DFT results

formula, system, functional, remark, quadrupole coupling C_Q of ⁶⁷Zn [MHz], field-gradient asymmetry η
non-crystalline InGaZnO4, "Zn atom (bonded to 4 O; 3.71 Å from the defect) at an O vacancy (charge 0; the missing O was bonded to 1 In and 3 Zn; nearest metals Zn at 1.6 Å, Zn at 1.8 Å, In at 1.9 Å, Zn at 2.5 Å and Ga at 3.3 Å)", DFT-r2SCAN, such values missed their lab check; a learned potential made the glass, 22.1, 0.41